{"compound": "NiPtRu2", "space_group": "Cm", "method": "DFT-LDA", "density of states within about 0.2 eV of the Fermi level [states/eV per atom]": 1.134, "mean Fermi velocity [10⁵ m/s]": 3.493}
{"compound": "BaCu2PAs", "space_group": "I4mm", "method": "PET-MAD-S 1.6 (machine-learned potential)", "volume [Å³/atom]": 20}
{"compound": "Mn3Ir", "space_group": "P63/mmc", "method": "DFT-LDA", "density of states within about 0.2 eV of the Fermi level [states/eV per atom]": 1.058}
{"compound": "Ge3LaV", "space_group": "P63/mmc", "system": "Ba_La, 1 out of 6", "method": "LAK", "density of states within about 0.4 eV of the Fermi level [states/eV per atom]": 0.412}
{"compound": "zinc germanium dinitride", "space_group": "R3m", "system": "(11-20) surface, slab thickness = 6.4 Å", "method": "PET-OMat-S+D3(BJ) (machine-learned potential)", "surface energy [J/m2]": 1.5}
{"compound": "vulcanite (cupric telluride)", "system": "2D sheet, 1-layer", "method": "PBE+D3(BJ)", "formation energy [eV/atom]": 0.1}
{"compound": "GaRu3", "space_group": "P63/mmc", "system": "(0001) surface, slab thickness = 8.6 Å", "method": "DFT (PBE)", "remark": "doubtful: it includes the strain energy of another functional's geometry", "surface energy [J/m2]": 1.6}
{"compound": "HfN2Zr", "space_group": "P4/nmm", "method": "DFT (PBEsol)", "lattice constant a [Å]": 3.197, "lattice constant c [Å]": 9.050}
{"compound": "cubic strontium difluoride", "space_group": "Fm-3m", "system": "neutral F_i, 24-atom supercell, F-rich conditions", "method": "optB86b-vdW", "remark": "doubtful: it includes the strain energy of another functional's geometry", "formation energy [eV]": 0.4}
{"compound": "AlLa2PtSi2", "space_group": "Imm2", "system": "(100) surface, slab thickness = 4.3 Å", "method": "DFT (PBE)", "work function [eV]": 2.8}
{"compound": "ThNi2", "space_group": "Fd-3m", "system": "Au substituting for Ni, 1 in 16", "method": "r2SCAN meta-GGA", "substitution energy [eV]": 0.1}
{"compound": "galena (PbS)", "space_group": "Fm-3m", "system": "(001) surface, 5.9 Å film", "method": "DFT-LDA", "ionization energy [eV]": 4.6, "measured": "PbS (Fm-3m): ionisation energy 5 eV (photoemission threshold)"}
{"compound": "L10 CoNi", "space_group": "P4/mmm", "method": "DFT (PBEsol)", "volume [Å³/atom]": 10}
{"compound": "HfO8Si2Zr", "space_group": "I-4m2", "system": "Ga_Si (site 2 of 2), doped with 16.7% gallium", "method": "mBJ", "net spin moment of the cell [μB]": 1, "largest spin moment on one atom [μB]": 0.187}
{"compound": "Pb6S3SeTe2", "space_group": "C2/m", "system": "(100) surface, slab thickness = 19.8 Å", "method": "PET-MAD-S 1.6 (machine-learned potential)", "surface energy [J/m2]": 0.4}
{"compound": "orthorhombic perovskite barium metatitanate", "method": "revTPSS", "calculated widest gap near the Fermi level [eV]": 2.428, "calculated gap between filled and empty levels [eV]": 2.428, "measured": "BaTiO3 (P4mm): band gap 3.1 eV (undoped, approximate)"}
{"compound": "GaPSZn", "space_group": "R3m", "system": "Se_S, 1 out of 7", "method": "r2SCAN meta-GGA", "substitution energy [eV]": 0.3}
{"compound": "delafossite CoO2Pd", "system": "(11-20) surface, slab thickness = 4.2 Å", "method": "DFT (PBE)", "remark": "doubtful: it includes the strain energy of another functional's geometry", "surface energy [J/m2]": 1.5}
{"compound": "SbGaSe2Te", "space_group": "R3m", "method": "PBE+D3(BJ)", "volume [Å³/atom]": 25}
{"compound": "NbP2Ta", "space_group": "Imm2", "system": "(100) surface, slab thickness = 6.7 Å", "method": "HSE03", "work function [eV]": 4.8}
{"compound": "N6NbTa5", "space_group": "Pmm2", "system": "O_N (site 3 of 4), 1 out of 12", "method": "r2SCAN meta-GGA", "density of states within about 0.4 eV of the Fermi level [states/eV per atom]": 0.128}
{"compound": "IrPt", "space_group": "P4/mmm", "method": "PW91", "resistivity times mean free path, ρλ (along c) [10⁻¹⁶ Ω m²]": 3.658}
{"compound": "GeSiSn", "space_group": "P3m1", "method": "r2SCAN meta-GGA", "density of states within about 0.4 eV of the Fermi level [states/eV per atom]": 0.046}
{"compound": "N5Sb3", "space_group": "Cmcm", "system": "(001) surface, slab thickness = 5.2 Å", "method": "DFT (PBEsol)", "work function [eV]": 5.3}